Within HSE06, Tiᵢ migration in monoclinic HfO₂ (path: the lowest for long-range travel along one line, charge +4) (remark: not checked against measurements) is found to have a diffusion barrier of 2.31 eV.
ZrO₂:Ba (Pca2₁, 3.12% cation-site substitution, 1.56% of O sites vacant for charge balance) ((001) film, 0% biaxial strain, Zr₃₁BaO₆₃ SQS cell, homogeneous polarization switching via Pbcm with O crossing the cation planes) was studied in r2SCAN (remark: not checked against measurements), where its ΔE_sw (switching barrier) equals 139.5 meV per formula unit, its energy offset of the reversed-polarization state from the starting state, without dopant migration equals -0.1 meV per formula unit and its ferroelectric polarization P_s along c, half of the total reversal 2P_s equals 64.8 μC/cm2.
Ge-doped polar orthorhombic Hf₀.₂₅Zr₀.₇₅O₂ (Pca2₁) with Ge on 3.12% of cation sites (cell and ions relaxed to zero stress, single Zr₂₄Hf₇GeO₆₄ SQS cell) was studied in r2SCAN+rVV10, where its ECN(O) equals 3.3 and its mean bond length at O sites equals 2.128 Å.
the gas-phase ligand exchange Ir(acac)(CO)2 + AlI3 → IrI(CO)2 + Al(acac)I2 (acac: acetylacetonate) was studied in ωB97M-V//ωB97X-D3(BJ) (remark: not checked against measurements; one step's saddle wasn't found in DFT), where its 298 K enthalpy of the transition structure for elementary step 1 of 2 on the singlet PES relative to infinitely separated reactants equals -94.4 kJ/mol.
The reaction O-H* + TiCl4 → O-TiCl3* + HCl on amorphous TiO₂ with 4.1 OH/nm² (cell footprint 1.46 nm², gas pressure set to 10 Pa) was studied in transition-state theory on r2SCAN+rVV10 (remark: this method missed its lab check on sticking probabilities; a higher saddle may lie on the way; one patch of a glass that a learned potential made), where its log10(k_rev/s⁻¹) at 250 °C equals 11.0 and its base-10 logarithm of the reactive sticking coefficient, 250 °C equals 0.0.
rocksalt MgO with 2 Mg replaced by Be in a supercell of 16 formula units (single quasirandom cell, (001) film, biaxial strain ε_∥ = -2%, SG P1) was studied in r2SCAN+rVV10 (remark: not checked against measurements), where its calculated energy band gap equals 5.8 eV.
The reaction Ru(EtCp)2 → C14H17Ru* + H* (by C-H scission, on the surface's metal atoms; Ru(EtCp)2 = bis(ethylcyclopentadienyl)ruthenium) at a full inhibitor layer of (dimethylamino)trimethylsilane (bound by SiMe3(NMe2) + H* → SiC3H9* + C2H7N; 2.5 per nm²), less one molecule per cell, on OH-terminated disordered RuO₂ layer on Ru(0001) at 3.8 OH/nm², modelling native ruthenium oxide (1.57 nm² periodic slab model) was studied in r2SCAN+rVV10 (remark: not checked against measurements; from a constrained structure, not a true saddle; one patch of a glass that a learned potential made), where its E_TS relative to the separated reactants equals -0.10 eV, its surface reaction barrier starting from the adsorbed state equals 0.80 eV and its E_TS(inhibited) − E_TS(uninhibited), each at its best site equals -0.04 eV.
Within optB88-vdW//rev-vdW-DF2, *SiF₄ → *SiF₃ + *F on CoSi₂(111) (Si-terminated) (remark: not checked against measurements) is found to have an energy change of the surface reaction, each species adsorbed on its own of -0.40 eV.
The band of the antisymmetric Si-N stretch of NH bonded to two Si (mixed with the bend of NH bonded to two Si; one mode per cell) at the reacting site after the step N-H* + Hf(NMe2)4 → N-Hf(NMe2)3* + HNMe2 on (0001)-oriented β-Si₃N₄ with 6.0 NH₂ and 6.0 NH surface species per nm² (slab model with a cell area of 1.5 nm²) was studied in r2SCAN+rVV10 (remark: not checked against measurements; the product may have lower forms), where its surface-normal component of the infrared intensity per cell equals 0.4 km/mol.
Within RPBE on rescaled r2SCAN geometries, a freestanding 2.99-nm-thick (111)-oriented thin film of Al in Fm-3m (13 monolayers) (remark: not checked against measurements) is found to have an energy per atom relative to the bulk crystal at 0 K of 0.051 eV per atom and an energy relative to bulk, normalised to the nominal surface area (T = 0 K) of 0.74 J/m2.
The etch step Cl2(g) → Cl (held as an anion, near the surface but with no covalent bond to it) + Cl (on 1 S) (Cl2 breaking its Cl-Cl bond) on monolayer WS2 (1.39 nm² cell) was studied in RPBE//r2SCAN+rVV10 (remark: not checked against measurements), where its adsorption energy before reaction (negative if bound) equals 0.05 eV and its E(product) − E(separated reactants) equals 1.80 eV.
the reaction 21/10 [AlCl3]2(g) + TiI4(g) + 7/2 H2(g) → TiAl(s) + 14/5 AlCl2I(g) + 2/5 AlI3(g) + 7 HCl(g) was studied in r2SCAN+rVV10//rev-vdW-DF2 (remark: this method missed its lab check, putting depositions too far uphill), where its ΔE_el for the reaction equals 10.40 eV, its ΔG_rxn (200 °C, each gas at 1 bar) equals 7.52 eV, its ΔG_rxn (300 °C, each gas at 1 bar) equals 6.94 eV and its ΔG_rxn (400 °C, each gas at 1 bar) equals 6.37 eV.